DFT results

Compound  Case  Method  Remark  Lattice thermal conductivity at 300 K with defect scattering from the mass difference only [W m-1 K-1]
zinc-blende SiC  vanadium-on-C substitution, charge +3, V relaxed off the site, like an interstitial beside a vacancy, no free-carrier scattering, 1e20 defects/cm³  PBEsol (partly with r2SCAN force constants) + T-matrix and Boltzmann transport  the same calculation in r2SCAN missed its lab check on dopants that give free carriers; may not be converged in the phonon mesh  274